{"compound": "exchange reaction Ta(CH₃)₃Cl₂(g) + Zn(C₂H₅)₂(g) → Ta(C₂H₅)(CH₃)₂Cl₂(g) + Zn(C₂H₅)(CH₃)(g)", "method": "PBE0-D3(BJ) on a saddle from the learned potential OrbMol-v2", "remark": "not checked against measurements; DFT didn't confirm this saddle", "electronic energy of the transition structure in step 1 of the 2-step singlet mechanism referenced to the isolated reactants [kJ/mol]": 29.7}
{"compound": "gas-phase conversion of Pt(OH)Cl(CO)₂ to Pt(OH)₂(CO)₂ via protonolysis by H₂O with release of HCl", "method": "PW6B95-D3(BJ) on a saddle from the learned potential OrbMol-v2", "remark": "not checked against measurements; DFT didn't confirm this saddle", "electronic energy of the transition structure in step 1 of the 2-step singlet mechanism referenced to the isolated reactants [kJ/mol]": 62.1, "electronic energy of the transition structure in step 2 of the 2-step singlet mechanism referenced to the isolated reactants [kJ/mol]": 60.4}
{"compound": "gas-phase oxidative-addition pathway from Ni(CO)₃ + HBr to NiHBr(CO)₃", "method": "PW6B95-D3(BJ) on a saddle from the learned potential OrbMol-v2", "remark": "not checked against measurements; DFT didn't confirm this saddle", "electronic energy of the transition structure in step 2 of the 2-step singlet mechanism referenced to the isolated reactants [kJ/mol]": 32.9}
{"compound": "gas-phase reaction WF6 + Si(NH2)(OSiH3)3 → W(NH2)F5 + SiF(OSiH3)3", "system": "second reactant: a molecular model of an amino group on oxide; surface modeled: silicon oxynitride", "method": "PBE0-D3(BJ) on a saddle from the learned potential OrbMol-v2", "remark": "not checked against measurements; DFT didn't confirm this saddle", "electronic energy of the transition structure in step 2 of the 2-step singlet mechanism referenced to the isolated reactants [kJ/mol]": 27.1}